Calculated properties

dissociation of adsorbed CH2NH2 into adsorbed CH2 and adsorbed NH2 on the Ru/Si-terminated (110) surface of CsCl-type RuSi by harmonic transition-state theory on optB88-vdW//rev-vdW-DF2 (remark: the same calculation in rev-vdW-DF2 missed its lab check on barriers; the barrier may be too low, as DFT didn't follow the whole path) -> lg(k_fwd/s⁻¹) at 200 °C 3.0, lg(k_fwd/s⁻¹) at 300 °C 4.9, lg(k_fwd/s⁻¹) at 400 °C 6.3, log10(k_rev/s⁻¹) at 300 °C, per site at unit coverages 6.6
Si(111), with one H on each top Si atom, then modified (H replaced by Cl: 7.8 per nm²), recoil ejection of SiCl from the surface, kick along the outward normal to the group SiCl as a whole, which has 3 Si-Si bonds to the surface and whose Si lies 2.06 Å below the highest atom, 1.15 nm² cell at 0 K by PBEsol on r2SCAN geometries (remark: the same calculation in r2SCAN missed its lab check on differences between elements' cohesive energies) -> unrelaxed binding energy of SiCl (cost of removal as a neutral unit, all atoms fixed) 5.94 eV
wurtzite AlN with 8.33% Mg on the cation sublattice and 8.33% O on the anion sublattice, 0 GPa, Al44Mg4N44O4 quasirandom supercell, single configuration, one polar domain by r2SCAN+rVV10 (remark: not checked against measurements) -> stiffness coefficient C11 381 GPa, stiffness coefficient C12 137 GPa, stiffness coefficient C13 108 GPa, stiffness coefficient C33 348 GPa, stiffness coefficient C44 114 GPa
monoclinic zirconium(IV) oxide in P2_1/c, no. 14, Cr replacing Zr, lowest formation energy configuration for each q by HSE06 (remark: the supercell may bias an open shell's anisotropy; not checked against measurements) -> slope of the defect formation energy versus biaxial strain in the (001) plane (tensile positive) for charge state 0 185 meV/%, strain derivative of the defect formation energy under uniaxial tension along [100], charge state 0 33 meV/%